DFT results

Crystal & Symmetry & Method & Result \\
\hline
Sr3GeSe4 & Pmm2 & r2SCAN+rVV10 & energy above hull (E$_{hull}$) 69 meV atom⁻¹; cohesive energy per atom 4.38 eV per atom; ρ 4.66 g cm⁻³ \\
Ni$_2$Rh$_4$IrPt$_2$ & No. 12 & r2SCAN & DOS at the Fermi level (SOC included) 1.15 per eV per atom; SOC-corrected cohesive energy 5.21 eV per atom \\
Li$_6$NIBr$_2$ & No. 12 & r2SCAN & nearest-neighbour Li–N distance 1.92 angstrom; nearest-neighbour Li–Br distance 2.59 angstrom; nearest-neighbour Li–I distance 2.77 angstrom \\
BiNi2ScO6 & R3 & r2SCAN+U & nearest-neighbour Ni–O distance 2.04 angstrom; nearest-neighbour Sc–O distance 2.06 angstrom; nearest-neighbour Bi–O distance 2.08 angstrom \\
calcium ferrite-type CaAl$_2$O$_4$ & - & r2SCAN & bulk modulus divided by modulus of rigidity 1.49; longitudinal sound velocity 9.87 km s⁻¹; shear wave velocity 5.87 km s⁻¹; average elastic wave velocity v$_m$ 6.50 km s⁻¹; Debye temperature T$_D$ 917 K; κ$_{min}$ 2.7 W/mK \\
La4IrPd & P21/m & r2SCAN & reflectivity at 450 nm 42 %; reflectivity at 550 nm 54 %; reflectivity at 633 nm 60 %; reflectivity at 650 nm 62 % \\
Ho$_2$(CO$_3$)$_3$ & No. 199 & r2SCAN & Bader partial charge averaged over Ho sites 2.31 e; Bader partial charge averaged over C sites 2.39 e; Bader partial charge averaged over O sites -1.31 e \\
Sc$_2$NiPtC & No. 123 & r2SCAN & DOS at the Fermi level (SOC included) 0.59 per eV per atom; SOC-corrected cohesive energy 5.81 eV per atom \\